Relaxed structures from a DFT study of interstitial Ar in B4C (Cm)

They can include metastable forms and reference structures, such as a clean host or a free molecule. Learned potentials proposed many of the starting structures, and made any amorphous part.

A periodic cell (ArB96C24), relaxed in r2SCAN with forces of up to 0.17 eV/Å left:
121
Lattice="-4.8622 0 8.8409 -8.7521 -5.594 -0.0004 8.7521 -5.594 0.0004" pbc="T T T"
B 0.889 -9.774 0.509
B -3.459 -6.959 0.478
B 0.91 -7.04 0.517
B 5.261 -6.968 0.499
B -3.458 -4.259 0.471
B 5.258 -4.255 0.506
B 0.882 -4.17 0.48
B 0.883 -1.443 0.476
B -1.99 -9.311 1.316
B -4.931 -7.472 1.333
B -1.98 -7.516 1.307
B -6.365 -6.513 1.308
B 2.408 -6.492 1.325
B -6.353 -4.723 1.311
B 2.387 -4.693 1.316
B -1.984 -3.713 1.319
B 3.81 -3.717 1.349
B -1.988 -1.907 1.32
B -0.564 -10.291 1.396
B 3.818 -7.496 1.399
B -0.559 -6.525 1.394
B -0.574 -4.718 1.373
B -4.927 -3.737 1.386
B -0.569 -0.905 1.38
B -3.426 -6.99 2.243
B 0.976 -7.018 2.244
B -7.783 -4.195 2.241
B -3.425 -4.247 2.242
B 0.923 -4.19 2.213
B 0.93 -1.432 2.21
B 5.322 -6.972 2.253
B 5.311 -4.216 2.257
B -2.508 -8.403 2.732
B -4.511 -8.392 2.764
B -6.928 -5.622 2.759
B 1.825 -5.587 2.766
B -2.572 -2.81 2.764
B -8.723 -5.612 2.861
B 0.029 -5.604 2.863
B -4.347 -2.814 2.861
C 1.18 -8.404 3.039
C 0.891 -2.809 2.97
C -3.31 -5.615 3.101
C 5.433 -5.598 3.105
B -0.156 -8.399 3.473
B -0.413 -2.796 3.477
B -4.662 -5.653 3.576
B 4.088 -5.561 3.591
C -5.503 -8.375 4.015
C -1.474 -8.397 4.008
C -6.006 -5.603 4.055
C 2.744 -5.602 4.061
C -1.679 -2.803 4.088
B 1.776 -2.81 4.262
C -9.438 -5.621 4.361
B -2.43 -5.584 4.43
C -0.686 -5.589 4.366
B -6.763 -2.807 4.388
C -5.043 -2.8 4.363
B -2.426 -0.019 4.423
B -1.47 -9.799 4.905
B -5.893 -7.019 4.881
B -1.466 -7 4.904
B 2.83 -6.952 4.918
B -5.904 -4.244 4.9
B 2.894 -4.174 4.871
B -1.534 -4.148 4.928
B -1.557 -1.459 4.928
Ar -3.488 -8.355 5.076
B -8.805 -6.528 5.722
B -8.761 -4.729 5.736
B -0.025 -4.695 5.733
B -4.392 -3.678 5.728
B -4.407 -1.904 5.739
B -7.454 -7.53 5.78
B 1.395 -7.502 5.828
B -0.016 -6.493 5.753
B -7.35 -3.726 5.821
B 1.346 -3.712 5.803
B -2.928 -4.587 5.862
B -2.948 -0.985 5.868
B -2.958 -10.47 5.976
B -4.418 -9.637 6.04
B -2.993 -6.28 6
B -4.584 -6.706 6.338
B -5.831 -4.22 6.64
B -6.054 -7.073 6.65
B -1.46 -6.99 6.68
B 2.905 -6.981 6.661
B -10.188 -4.21 6.676
B 2.82 -4.211 6.65
B -1.406 -4.142 6.674
B -1.427 -1.458 6.678
B -9.286 -5.623 7.187
B -0.556 -5.584 7.196
B -4.965 -2.803 7.184
B -6.847 -8.455 7.321
B -5.025 -8.396 7.277
B -6.761 -2.816 7.307
B -11.066 -5.668 7.353
C -5.544 -5.646 7.381
B -2.308 -5.522 7.36
C -1.374 -8.399 7.482
C 3.045 -5.601 7.467
C -1.301 -2.803 7.495
B -6.943 -5.712 7.791
B -2.716 -8.413 7.985
B 1.71 -5.585 7.958
B -2.656 -2.804 7.952
C -8.259 -5.613 8.427
C -4.043 -8.403 8.535
C 0.38 -5.606 8.483
C -4.003 -2.808 8.458
C -7.519 -8.426 8.791
C -11.853 -5.619 8.796
B -4.825 -5.627 8.814
C -3.083 -5.581 8.809
B 3.907 -5.595 8.795
B -9.236 -2.815 8.807
C -7.494 -2.809 8.789
B -0.451 -2.807 8.799

A periodic cell (ArB96C24, charge -1, net moment 1 μB), relaxed in r2SCAN with forces of up to 0.19 eV/Å left:
121
Lattice="-4.8622 0 8.8409 -8.7521 -5.594 -0.0004 8.7521 -5.594 0.0004" pbc="T T T"
B 4.387 -8.37 0.021
B 4.386 -2.81 0.017
B 0.865 -9.831 0.44
B 0.844 -1.308 0.391
B -3.397 -7 0.509
B 0.921 -7.028 0.497
B 5.293 -6.942 0.528
B 5.256 -4.251 0.519
B -3.429 -4.201 0.509
B 0.888 -4.135 0.522
Ar -5.5 -5.603 0.618
B -1.991 -9.315 1.311
B -1.926 -7.527 1.326
B 2.43 -6.459 1.324
B 2.406 -4.685 1.337
B -1.944 -1.912 1.348
B -0.633 -10.276 1.363
B -0.521 -6.521 1.417
B -0.542 -4.698 1.426
B -1.968 -3.71 1.359
B -0.558 -0.92 1.391
B 3.892 -7.379 1.456
B 3.869 -3.77 1.463
B -4.81 -7.67 1.583
B -4.921 -3.489 1.577
B -6.048 -6.645 1.97
B -6.497 -3.858 1.998
B -7.734 -6.966 2.199
B 0.993 -7.007 2.239
B 0.749 -9.845 2.264
B -3.309 -7.004 2.269
B 5.396 -4.255 2.273
B -3.421 -4.225 2.281
B 0.968 -4.165 2.262
B -3.341 -1.354 2.274
B -2.451 -8.421 2.782
B 1.85 -5.586 2.782
B -2.5 -2.803 2.796
B -8.752 -5.654 2.908
B 0.047 -5.602 2.901
B -4.214 -8.469 2.953
C 1.317 -8.426 2.974
B -6.925 -5.512 2.958
B -4.248 -2.736 2.958
C -3.46 -5.633 3.059
C 5.52 -5.603 3.085
C 1.104 -2.774 3.056
B -5.01 -5.787 3.224
B -0.128 -8.549 3.279
B 4.165 -5.593 3.545
B -0.227 -2.776 3.556
C -1.414 -8.41 4.005
C 2.817 -5.591 4.054
C -1.558 -2.81 4.08
C -6.039 -5.546 4.262
B -6.788 -8.372 4.391
C -5.034 -8.39 4.392
B -11.126 -5.598 4.382
C -9.439 -5.627 4.379
B -2.546 -5.612 4.38
C -0.719 -5.603 4.365
B -6.759 -2.818 4.424
C -5.019 -2.783 4.421
B -1.491 -9.747 4.901
B -1.523 -7.044 4.882
B 2.834 -6.955 4.921
B -1.567 -4.186 4.917
B 2.835 -4.219 4.906
B -1.54 -1.454 4.94
B -5.933 -6.941 4.97
B -5.887 -4.22 5.005
B -2.975 -10.251 5.749
B -4.416 -9.292 5.739
B -0.048 -6.497 5.744
B -8.776 -4.707 5.748
B -0.051 -4.702 5.744
B -7.373 -7.493 5.843
B -4.413 -7.506 5.753
B 1.37 -7.493 5.811
B -8.792 -6.506 5.753
B -2.996 -6.529 5.82
B -3.004 -4.692 5.835
B -4.395 -3.675 5.782
B 1.375 -3.694 5.808
B -4.415 -1.881 5.757
B -2.992 -0.908 5.776
B -7.362 -3.697 5.853
B 2.878 -4.212 6.638
B -1.481 -9.777 6.671
B -5.84 -6.983 6.691
B -1.484 -7.033 6.664
B 2.87 -6.964 6.654
B -5.83 -4.187 6.713
B -1.489 -4.17 6.677
B -1.495 -1.406 6.686
B -4.979 -8.408 7.196
B -11.341 -5.576 7.179
B -9.316 -5.596 7.164
B -0.629 -5.601 7.194
B -4.973 -2.763 7.214
B -6.775 -8.407 7.297
B -2.402 -5.6 7.292
B -6.776 -2.781 7.315
C 2.835 -5.581 7.394
C -1.36 -8.4 7.531
C -5.631 -5.593 7.491
C -1.37 -2.791 7.535
B -6.968 -5.582 7.922
B 1.54 -5.579 7.915
B -2.709 -8.437 8.01
B -2.711 -2.747 8.024
C -4.051 -8.392 8.493
C -12.323 -5.582 8.456
C -8.29 -5.592 8.45
C 0.271 -5.599 8.52
C -4.047 -2.777 8.511
B 3.65 -5.583 8.74
C -7.485 -8.42 8.792
B -4.808 -5.593 8.829
C -3.09 -5.583 8.799
C -7.488 -2.78 8.811

A periodic cell (ArB96C24, charge -2), relaxed in r2SCAN with forces of up to 0.75 eV/Å left:
121
Lattice="-4.8622 0 8.8409 -8.7521 -5.594 -0.0004 8.7521 -5.594 0.0004" pbc="T T T"
B 0.013 -5.571 0.039
C 1.734 -5.597 0.003
B -4.349 -2.814 0.032
C -2.627 -2.803 0.005
B 5.317 -4.297 0.445
B 0.913 -9.75 0.513
B -3.483 -7.011 0.54
B 0.879 -7.028 0.534
B 5.285 -6.948 0.526
B 0.93 -1.442 0.527
B -3.502 -4.268 0.568
B 0.886 -4.152 0.56
B -1.939 -9.344 1.298
B -1.976 -7.532 1.344
B 3.863 -3.811 1.317
B -0.517 -10.3 1.399
B -4.906 -7.555 1.395
B 3.823 -7.482 1.444
B -6.315 -6.515 1.37
B -0.57 -6.509 1.436
B 2.385 -6.515 1.366
B -6.328 -4.697 1.353
B 2.398 -4.736 1.353
B -2.007 -3.714 1.384
B -1.995 -1.894 1.38
B -0.535 -0.92 1.419
B -0.567 -4.678 1.47
B -4.926 -3.709 1.461
B 5.431 -4.333 2.166
B 0.969 -9.771 2.259
B -7.767 -7.014 2.267
B -3.39 -7.028 2.257
B 0.932 -7.029 2.277
B 5.281 -6.944 2.341
B -3.464 -4.283 2.331
B 0.966 -4.175 2.305
B -4.277 -8.594 2.675
B -2.523 -8.477 2.749
B -6.89 -5.57 2.811
B 1.804 -5.626 2.818
B -2.567 -2.817 2.805
B -8.668 -5.621 2.868
B 0.008 -5.615 2.912
B -4.351 -2.805 2.923
C 1.076 -8.405 3.109
C -3.414 -5.678 3.125
C 1.105 -2.773 3.118
C 5.358 -5.558 3.177
B -0.265 -8.397 3.585
B -0.232 -2.835 3.597
B -4.731 -6.149 3.764
B 3.983 -5.03 3.789
B -5.081 -8.953 4.072
C -1.601 -8.46 4.102
C 2.665 -5.679 4.108
C -6.061 -5.477 4.145
C -1.583 -2.861 4.075
B -6.711 -8.326 4.422
C -9.352 -5.664 4.36
B -2.507 -5.645 4.424
C -0.741 -5.643 4.402
C -5.063 -2.784 4.406
B -2.352 -0.071 4.364
C -4.989 -7.529 4.461
B -6.81 -2.789 4.45
B -1.343 -9.864 4.916
B 2.815 -6.971 4.931
B -5.897 -4.17 4.934
B -1.581 -4.213 4.938
B -1.508 -1.511 4.925
B -1.621 -7.075 4.974
B 2.704 -4.344 4.979
B -6.184 -6.699 5.138
B -8.779 -6.572 5.742
B -0.085 -6.537 5.772
B -8.644 -4.776 5.787
B -0.09 -4.741 5.754
B -4.407 -3.673 5.775
B -4.415 -1.888 5.754
B -2.93 -0.999 5.847
B -2.555 -10.558 5.886
Ar -3.577 -9.235 5.932
B -7.457 -7.55 5.896
B 1.377 -7.485 5.877
B -3 -4.67 5.868
B 1.314 -3.756 5.924
B -7.307 -3.699 5.886
B -4.648 -7.177 5.99
B -3.077 -6.429 5.962
B -1.516 -7.051 6.722
B 2.91 -6.938 6.692
B -10.004 -4.259 6.731
B -5.824 -4.161 6.709
B -1.48 -4.208 6.69
B 2.759 -4.183 6.741
B -1.421 -1.495 6.689
B -6.071 -6.86 6.848
B -9.234 -5.687 7.229
B -0.613 -5.631 7.219
B -4.961 -2.762 7.221
B -5.178 -8.249 7.288
B -6.854 -8.361 7.4
B -11.001 -5.695 7.377
B -2.392 -5.591 7.364
B -6.759 -2.77 7.353
C -1.348 -8.463 7.547
C 3.128 -5.577 7.507
C -1.318 -2.846 7.499
C -5.738 -5.442 7.616
B 1.736 -5.423 7.792
B -2.704 -8.39 8.041
B -2.659 -2.837 7.991
B -7.048 -5.616 8.057
C 0.423 -5.638 8.424
C -4.071 -8.367 8.485
C -3.993 -2.801 8.509
C -8.382 -5.646 8.559
C -7.516 -8.428 8.824
B -13.551 -5.601 8.821
C -11.803 -5.612 8.826
B -0.462 -2.856 8.816

A periodic cell (ArB96C24), relaxed in r2SCAN with forces of up to 0.67 eV/Å left:
121
Lattice="-4.8622 0 8.8409 -8.7521 -5.594 -0.0004 8.7521 -5.594 0.0004" pbc="T T T"
C -7.052 -5.592 0.008
B 8.723 -5.595 0.008
B 0.838 -9.752 0.544
B -3.602 -6.962 0.496
B 0.906 -7.031 0.513
B 5.216 -6.951 0.513
B -3.634 -4.237 0.485
B 0.916 -4.152 0.509
B 5.218 -4.243 0.518
B 0.843 -1.434 0.542
B -2.031 -9.341 1.329
B -1.998 -7.573 1.282
B 2.409 -6.491 1.345
B 2.416 -4.692 1.345
B -2.027 -3.602 1.281
B -2.026 -1.851 1.334
B -0.618 -10.287 1.421
B 3.793 -7.479 1.444
B -6.416 -6.498 1.399
B -0.473 -6.533 1.439
B -6.421 -4.693 1.398
B 3.8 -3.703 1.445
B -0.614 -0.9 1.424
B -4.977 -7.493 1.457
B -1.89 -5.446 1.454
B -0.415 -4.661 1.465
B -4.987 -3.692 1.456
B -3.379 -6.999 2.213
B -3.391 -4.184 2.219
B 0.873 -9.756 2.286
B 0.988 -7.012 2.297
B 5.289 -6.963 2.278
B 1.006 -4.167 2.306
B 5.295 -4.22 2.277
B 0.877 -1.43 2.287
C -2.784 -5.59 2.736
B -2.553 -8.41 2.769
B 1.893 -5.594 2.797
B -2.565 -2.768 2.775
B -4.365 -8.364 2.918
B -8.83 -5.593 2.902
B -7.095 -5.592 2.852
B -4.375 -2.815 2.92
B 0.14 -5.594 2.964
C 1.051 -8.383 3.116
C 5.432 -5.593 3.089
C 1.052 -2.799 3.123
B -0.289 -8.411 3.593
Ar -4.767 -5.598 3.592
B 4.107 -5.592 3.596
B -0.287 -2.769 3.603
C -1.629 -8.407 4.074
C 2.782 -5.592 4.118
C -1.632 -2.778 4.071
C -6.363 -5.593 4.27
B -2.308 -5.589 4.272
C -5.128 -8.36 4.418
C -9.516 -5.591 4.407
C -0.633 -5.591 4.41
B 6.266 -5.594 4.43
C -5.132 -2.823 4.418
B 1.889 -8.38 4.461
B 1.897 -2.803 4.464
B -1.556 -7.039 4.922
B -1.555 -4.144 4.926
B -1.613 -9.758 4.954
B 2.785 -6.96 4.966
B 2.791 -4.224 4.966
B -1.611 -1.429 4.953
B -6.107 -6.948 5.058
B -6.106 -4.234 5.055
B -4.472 -9.259 5.778
B -4.503 -7.445 5.775
B -8.862 -6.5 5.792
B -3.027 -6.488 5.778
B -0.063 -6.491 5.777
B -8.862 -4.693 5.789
B -3.027 -4.692 5.778
B -0.061 -4.693 5.775
B -4.504 -3.74 5.777
B -4.476 -1.928 5.776
B -3.065 -10.272 5.859
B -7.464 -7.519 5.922
B 1.343 -7.457 5.878
B -7.466 -3.667 5.92
B 1.347 -3.725 5.882
B -3.066 -0.913 5.861
B -1.548 -9.769 6.698
B -1.521 -7.013 6.661
B 2.857 -6.969 6.712
B -1.518 -4.17 6.666
B 2.862 -4.215 6.712
B -1.549 -1.42 6.697
B -5.951 -6.938 6.785
B -5.954 -4.244 6.782
B -5.029 -8.37 7.228
B -9.416 -5.596 7.213
B -0.637 -5.593 7.195
B -5.032 -2.813 7.228
B -6.822 -8.41 7.345
B -11.213 -5.594 7.334
B -2.416 -5.592 7.272
B -6.826 -2.777 7.343
C -1.4 -8.377 7.503
C 2.998 -5.591 7.53
C -1.392 -2.807 7.508
C -5.864 -5.59 7.647
B -2.739 -8.406 7.972
B 1.645 -5.591 7.987
B -2.732 -2.777 7.974
C -4.062 -8.397 8.514
C -8.571 -5.596 8.505
C 0.299 -5.596 8.493
C -4.059 -2.787 8.51
B -7.082 -5.577 8.607
C -7.537 -8.422 8.802
B -0.547 -8.379 8.836
B -4.778 -5.593 8.781
C -3.096 -5.593 8.788
C -7.552 -2.766 8.795
B -0.528 -2.806 8.837

A periodic cell (ArB96C24, charge -1, net moment 1 μB), relaxed in r2SCAN with forces of up to 0.38 eV/Å left:
121
Lattice="-4.8622 0 8.8409 -8.7521 -5.594 -0.0004 8.7521 -5.594 0.0004" pbc="T T T"
B 0.015 -5.579 0.031
B -4.349 -2.813 0.034
C -2.627 -2.803 0.008
B 0.914 -9.761 0.517
B -3.476 -7.01 0.537
B 0.884 -7.028 0.537
B 5.28 -6.951 0.534
B 5.314 -4.297 0.45
B 0.928 -1.448 0.531
B -3.499 -4.263 0.571
B 0.886 -4.155 0.555
B -1.937 -9.345 1.296
B -1.97 -7.534 1.341
B 3.862 -3.808 1.327
B -0.52 -10.303 1.403
B -4.902 -7.549 1.397
B 3.823 -7.484 1.448
B -6.315 -6.517 1.372
B -0.567 -6.513 1.434
B 2.387 -6.517 1.367
B -6.329 -4.699 1.354
B 2.398 -4.736 1.353
B -2.006 -3.713 1.386
B -1.994 -1.895 1.382
B -0.537 -0.923 1.423
B -0.568 -4.681 1.463
B -4.927 -3.711 1.463
B 5.434 -4.331 2.171
B 0.969 -9.771 2.261
B -7.768 -7.016 2.269
B -3.381 -7.022 2.255
B 0.936 -7.03 2.278
B 5.283 -6.946 2.344
B -3.46 -4.278 2.33
B 0.964 -4.179 2.3
B -4.265 -8.581 2.684
B -2.513 -8.474 2.75
B -6.895 -5.569 2.808
B 1.805 -5.625 2.818
B -2.567 -2.816 2.81
B -8.672 -5.622 2.872
B 0.009 -5.616 2.91
B -4.351 -2.806 2.926
C 1.084 -8.404 3.106
C -3.41 -5.672 3.119
C 1.097 -2.778 3.114
C 5.365 -5.559 3.176
B -0.254 -8.397 3.579
B -0.244 -2.835 3.585
B -4.739 -6.119 3.737
B 3.994 -5.044 3.77
B -5.086 -8.937 4.083
C -1.589 -8.459 4.1
C 2.675 -5.668 4.11
C -6.071 -5.465 4.146
C -1.587 -2.856 4.081
B 1.942 -8.377 4.449
B -6.739 -8.335 4.42
C -5.005 -7.492 4.43
C -9.354 -5.661 4.366
B -2.501 -5.641 4.416
C -0.738 -5.642 4.398
C -5.063 -2.783 4.408
B -2.353 -0.068 4.37
B -1.341 -9.861 4.917
B 2.819 -6.969 4.932
B -5.905 -4.163 4.937
B -1.578 -4.211 4.937
B -1.508 -1.506 4.93
B -1.606 -7.073 4.967
B 2.696 -4.336 4.982
B -6.23 -6.707 5.1
B -8.78 -6.564 5.754
B -0.079 -6.535 5.773
B -8.648 -4.77 5.791
B -0.089 -4.744 5.756
B -4.408 -3.674 5.774
B -4.415 -1.891 5.758
B -2.571 -10.551 5.898
Ar -3.545 -9.155 5.867
B -7.459 -7.551 5.899
B 1.378 -7.484 5.878
B -4.633 -7.126 5.935
B -3.002 -4.67 5.865
B 1.315 -3.767 5.922
B -7.312 -3.696 5.888
B -2.938 -0.995 5.851
B -3.051 -6.43 5.951
B -1.508 -7.05 6.722
B 2.909 -6.946 6.695
B -10.012 -4.253 6.738
B -5.825 -4.173 6.707
B -1.48 -4.207 6.693
B -1.425 -1.489 6.696
B -6.044 -6.911 6.84
B 2.762 -4.191 6.754
B -9.236 -5.679 7.233
B -0.611 -5.631 7.219
B -4.962 -2.77 7.225
B -5.184 -8.297 7.329
B -6.887 -8.389 7.38
B -11.012 -5.686 7.386
B -2.389 -5.591 7.365
B -6.76 -2.778 7.357
C -1.353 -8.457 7.549
C 3.121 -5.586 7.513
C -1.322 -2.845 7.502
C -5.725 -5.489 7.584
B 1.736 -5.479 7.832
B -2.663 -2.837 7.993
B -2.696 -8.389 8.079
B -7.04 -5.597 8.068
C 0.412 -5.641 8.434
C -4.073 -8.378 8.487
C -3.996 -2.804 8.511
C -8.373 -5.64 8.559
C -7.518 -8.43 8.823
B -13.551 -5.608 8.826
C -11.806 -5.616 8.831
C -3.126 -5.598 8.84
B -0.465 -2.854 8.819

A periodic cell (ArB96C24, charge +1, net moment 1 μB), relaxed in r2SCAN with forces of up to 0.74 eV/Å left:
121
Lattice="-4.8622 0 8.8409 -8.7521 -5.594 -0.0004 8.7521 -5.594 0.0004" pbc="T T T"
C -7.055 -5.591 0.008
B 8.721 -5.593 0.008
B 0.839 -9.752 0.542
B -3.583 -6.966 0.5
B 0.907 -7.039 0.507
B 5.218 -6.95 0.518
B -3.589 -4.225 0.496
B 5.222 -4.238 0.519
B 0.913 -4.143 0.505
B 0.841 -1.431 0.541
B -2.023 -9.325 1.33
B -2.02 -7.548 1.283
B 2.4 -6.498 1.344
B 2.405 -4.688 1.343
B -2.028 -3.634 1.286
B -2.022 -1.863 1.331
B -0.617 -10.283 1.421
B 3.794 -7.489 1.443
B -6.418 -6.494 1.398
B -0.468 -6.515 1.425
B -6.42 -4.694 1.397
B -0.444 -4.666 1.431
B 3.798 -3.695 1.445
B -0.616 -0.901 1.423
B -4.975 -7.479 1.457
B -4.978 -3.705 1.456
B -1.878 -5.533 1.58
B -3.386 -6.993 2.231
B -3.39 -4.191 2.234
B 0.874 -9.754 2.285
B 0.978 -7.017 2.298
B 5.297 -6.967 2.28
B 0.986 -4.163 2.301
B 5.302 -4.215 2.279
B 0.874 -1.429 2.285
B -2.555 -8.403 2.779
B -7.099 -5.592 2.849
C -2.795 -5.59 2.79
B 1.881 -5.591 2.793
B -2.561 -2.778 2.783
B -4.371 -8.367 2.92
B -8.832 -5.592 2.902
B -4.375 -2.813 2.921
B 0.125 -5.591 2.97
C 1.045 -8.383 3.115
C 5.431 -5.591 3.091
C 1.045 -2.799 3.118
B -0.29 -8.414 3.604
Ar -4.782 -5.594 3.608
B 4.107 -5.59 3.607
B -0.29 -2.767 3.608
C -1.632 -8.401 4.081
C 2.772 -5.59 4.11
C -1.633 -2.781 4.08
C -6.373 -5.592 4.269
B -2.317 -5.592 4.314
C -5.132 -8.358 4.414
C -9.515 -5.589 4.409
C -0.638 -5.591 4.421
B 6.267 -5.593 4.433
C -5.134 -2.823 4.415
B 1.887 -8.376 4.458
B 1.89 -2.807 4.459
B -1.554 -7.04 4.936
B -1.554 -4.142 4.938
B -1.614 -9.755 4.957
B -6.114 -6.952 5.049
B 2.783 -6.958 4.962
B -6.11 -4.228 5.047
B 2.787 -4.225 4.962
B -1.611 -1.428 4.956
B -4.473 -9.265 5.773
B -4.498 -7.453 5.769
B -8.862 -6.498 5.791
B -3.027 -6.49 5.792
B -0.062 -6.491 5.786
B -8.863 -4.689 5.789
B -3.027 -4.69 5.79
B -0.061 -4.693 5.782
B -4.498 -3.731 5.771
B -4.475 -1.921 5.771
B -3.064 -10.271 5.861
B -7.467 -7.521 5.919
B 1.343 -7.455 5.879
B -7.466 -3.662 5.92
B 1.345 -3.726 5.882
B -3.064 -0.912 5.863
B -1.55 -9.765 6.701
B -1.517 -7.014 6.673
B 2.858 -6.964 6.709
B -1.515 -4.168 6.675
B 2.861 -4.219 6.708
B -1.548 -1.42 6.7
B -5.939 -6.956 6.764
B -5.94 -4.225 6.763
B -5.025 -8.378 7.224
B -9.428 -5.591 7.211
B -0.636 -5.592 7.205
B -5.027 -2.804 7.223
B -6.82 -8.412 7.342
B -11.215 -5.593 7.34
B -2.415 -5.592 7.28
B -6.821 -2.773 7.342
C -1.393 -8.38 7.512
C 3 -5.591 7.529
C -1.389 -2.804 7.513
C -5.819 -5.59 7.61
B -2.735 -8.411 7.972
B 1.647 -5.592 7.984
B -2.732 -2.771 7.972
B -7.097 -5.589 8.363
C -4.062 -8.398 8.509
C -8.537 -5.594 8.496
C 0.304 -5.594 8.501
C -4.06 -2.784 8.507
C -7.541 -8.416 8.797
B -0.536 -8.381 8.836
B -4.772 -5.592 8.78
C -3.1 -5.59 8.788
C -7.545 -2.768 8.796
B -0.53 -2.806 8.837

A periodic cell (ArB96C24, charge -2), relaxed in r2SCAN with forces of up to 0.29 eV/Å left:
121
Lattice="-4.8622 0 8.8409 -8.7521 -5.594 -0.0004 8.7521 -5.594 0.0004" pbc="T T T"
B -0.032 -11.166 0.022
B 4.342 -8.372 0
C -7.049 -5.581 0.011
B 4.296 -2.802 0.003
B 0.848 -9.74 0.55
B -3.664 -6.955 0.517
B 5.198 -6.917 0.518
B -3.555 -4.209 0.51
B 5.182 -4.248 0.521
B 0.894 -4.119 0.506
B 0.832 -1.416 0.547
B 0.865 -7.031 0.562
B -2.075 -7.624 1.305
B 2.41 -6.469 1.339
B 2.372 -4.683 1.346
B -0.536 -4.446 1.339
B -1.984 -3.508 1.265
B -2.06 -1.782 1.335
B -0.625 -10.266 1.448
B -2.1 -9.386 1.356
B 3.791 -7.467 1.444
B -6.431 -6.493 1.401
B -6.408 -4.687 1.391
B 3.744 -3.708 1.442
B -0.62 -0.875 1.438
B -5.019 -7.505 1.457
B -4.957 -3.689 1.456
B -1.598 -5.824 1.559
B -0.473 -7.079 1.764
B -3.408 -7.006 2.217
B -3.325 -4.183 2.2
B 0.903 -9.729 2.303
B 1.113 -7.088 2.327
B 5.269 -6.943 2.286
B 0.916 -4.164 2.266
B 5.227 -4.233 2.288
B 0.868 -1.424 2.294
C -2.745 -5.602 2.714
B -2.637 -8.448 2.815
B -0.04 -5.626 2.843
B 1.833 -5.589 2.764
B -2.567 -2.743 2.769
B -4.403 -8.372 2.927
B -8.818 -5.577 2.912
B -7.089 -5.586 2.857
B -4.362 -2.82 2.918
B -0.318 -8.177 3.077
C 5.4 -5.592 3.126
C 1.053 -2.803 3.128
C 1.161 -8.415 3.155
Ar -4.719 -5.588 3.572
B 4.056 -5.581 3.579
B -0.3 -2.799 3.556
C -1.562 -8.403 3.99
C 2.728 -5.586 4.104
C -1.629 -2.764 4.071
C -6.328 -5.589 4.267
B -2.317 -5.603 4.272
B -2.469 -11.165 4.438
C -5.146 -8.365 4.425
C -9.499 -5.575 4.409
C -0.655 -5.594 4.392
C -5.112 -2.818 4.435
B -6.853 -2.811 4.485
B 1.886 -2.804 4.47
B -1.553 -9.712 4.914
B -1.548 -7.07 4.882
B -1.568 -4.147 4.917
B 2.787 -6.958 4.964
B 2.778 -4.229 4.969
B -1.591 -1.413 4.955
B -6.103 -6.952 5.059
B -6.085 -4.236 5.079
B -4.472 -9.268 5.782
B -4.503 -7.458 5.774
B -8.845 -6.487 5.801
B -3.025 -6.504 5.763
B -0.066 -6.497 5.756
B -8.838 -4.678 5.791
B -3.031 -4.7 5.776
B -0.074 -4.698 5.762
B -4.493 -3.731 5.79
B -4.462 -1.91 5.78
B -3.03 -10.25 5.853
B -7.46 -7.514 5.927
B 1.348 -7.457 5.876
B -7.448 -3.664 5.937
B 1.336 -3.723 5.886
B -3.04 -0.893 5.868
B -1.522 -7.022 6.642
B -1.519 -9.755 6.694
B 2.86 -6.96 6.712
B -1.531 -4.176 6.657
B 2.853 -4.215 6.717
B -1.522 -1.405 6.703
B -5.942 -6.945 6.787
B -5.948 -4.239 6.804
B -5.029 -8.377 7.234
B -9.358 -5.577 7.236
B -0.656 -5.598 7.176
B -5.023 -2.796 7.233
B -11.183 -5.579 7.341
B -2.439 -5.608 7.264
B -6.834 -8.41 7.357
B -6.819 -2.759 7.353
C -1.39 -8.372 7.513
C 2.983 -5.585 7.547
C -1.4 -2.807 7.493
C -5.838 -5.602 7.641
B -2.727 -8.382 8
B 1.625 -5.585 8
B -2.729 -2.768 7.989
C -4.057 -8.396 8.51
C -8.482 -5.592 8.545
C 0.268 -5.583 8.475
C -4.055 -2.746 8.505
B -6.973 -5.669 8.697
C -7.57 -8.429 8.814
C -3.147 -5.592 8.779
B -4.793 -5.53 8.784
C -7.545 -2.712 8.805
